First-principles data

Within transition-state theory on HSE06-D3(BJ)//r2SCAN+rVV10 with a CCSD(T) cluster correction, the reaction O-SiHMe(OEt)* + H2O → O-SiHMe(OH)* + EtOH (co-reactant's ligand exchange; following O-H* + SiHMe(OEt)2 → O-SiHMe(OEt)* + EtOH; the grafted Si is bonded to one O of the surface) on (101) face of α-cristobalite (SiO2) bearing 4.9 single silanols (≡Si–OH) per square nanometre (in-plane supercell area of 1.63 nm²) (remark: r2SCAN+rVV10 missed its lab check on barriers; a higher saddle may lie on the way) is found to have a log10 surface reaction rate constant (s⁻¹, from the adsorbed state, 300 °C) of -0.2 and a log10 surface reaction rate constant (s⁻¹, from the adsorbed state, 400 °C) of 1.5.

Within transition-state theory on RPBE//r2SCAN+rVV10, the etch step (*Si)SiCl3 → *SiCl + SiCl2(g) (SiCl2 leaving; once the site has reacted with 2 Cl2) on Si0.5Ge0.5(100)-2×1 with one Cl saturating the dangling bond of each dimer atom (the Si whose bonds of 2.06 Å and 2.46 Å are severed, initially bonded to Cl (2.05, 2.05, 2.06 Å) and Si (2.46 Å), simulation cell of 1.22 nm²) (remark: r2SCAN+rVV10 missed its lab check on barriers; includes the strain of a crowded layer; one random arrangement of the alloy) is found to have a log₁₀ k at 25 °C (barrier crossing, k in s⁻¹) of 5.6, a log₁₀ k at 250 °C (barrier crossing, k in s⁻¹) of 8.8 and a log₁₀ k at 600 °C (barrier crossing, k in s⁻¹) of 10.6.

The etch step (*N)2(*NH)Si(OCH3) + HCl(g) → (*N)2(*NH)SiCl + CH3OH(g) (HCl replacing OCH3) on NH2/NH-terminated β-Si3N4(0001) (6.0 NH2/nm², 6.0 NH/nm²) (simulation cell of 1.50 nm²) was studied in transition-state theory on RPBE//r2SCAN+rVV10 (remark: r2SCAN+rVV10 missed its lab check on barriers; a higher saddle may lie on the way; a proton is already shared or passed in the adsorbed state; the saddle may be that of another motion), where its log10 of the elementary-step rate constant in s⁻¹ from the adsorbed state at T = 25 °C equals -19.1, its log10 of the elementary-step rate constant in s⁻¹ from the adsorbed state at T = 250 °C equals -5.0 and its log10 of the elementary-step rate constant in s⁻¹ from the adsorbed state at T = 600 °C equals 2.5.

Within transition-state theory on HSE06-D3(BJ)//r2SCAN+rVV10, the reaction O-H* + O-SiH3* → (O)2SiH2* + H2 (later ligand exchange; following O-H* + SiH3(NiPr2) → O-SiH3* + HNiPr2; the grafted Si is bonded to one O of the surface) on hydroxylated m-HfO2(001) with 7.6 bridging OH per nm² (in-plane supercell area of 1.06 nm²) (remark: r2SCAN+rVV10 missed its lab check on barriers; may be largely strain) is found to have a log₁₀ k at 100 °C (barrier crossing, k in s⁻¹) of 1.5, a log₁₀ k at 200 °C (barrier crossing, k in s⁻¹) of 3.6, a log₁₀ k at 300 °C (barrier crossing, k in s⁻¹) of 5.0 and a log₁₀ k at 400 °C (barrier crossing, k in s⁻¹) of 6.0.